{"formula": "Mg₂Ta₂O₇", "sg": "C2/m, no. 12", "case": "[100] axis strained uniaxially by -1.5%", "xc": "DD-r2SCANH", "calculated smallest direct gap [eV]": 6.958, "median energy of the optical transitions [eV]": 12.03}